Simulation summary

According to DFT-r2SCAN, interstitial O near the a-HfO₂/a-SiO₂ interface (1.8 Å into the amorphous HfO2 from interface 2, bonded to 4 Hf at charge +2, bonded to 2 Hf + 1 Si at charge -2) (remark: one site in one model; includes a wider rearrangement of the stack; the defect moves or rebonds away from this site; not converged with the cell's size; the same calculation in HSE06 missed its lab check) has a (+2/0) charge transition level above the VBM of amorphous HfO₂ of 0.48 eV.
At the DFT-HSE06 level, interstitial H near the a-HfO₂/a-Al₂O₃ interface (2.3 Å from interface 2 in a-HfO₂, bonded to 1 O for q = +1 and to 2 Hf for q = -1) (remark: one site in one model; a metastable level; the H stays a proton, with its electrons on the stack's own atoms; its depth differs with its charge; this method missed its lab check) shows a (0/-1) charge transition level above the VBM of amorphous HfO₂ of 2.50 eV, an E_c − E(0/-1), amorphous HfO₂ of 3.06 eV, a (0/-1) charge transition level above the VBM of amorphous Al₂O₃ of 2.24 eV and an E_c − E(0/-1), amorphous Al₂O₃ of 3.19 eV.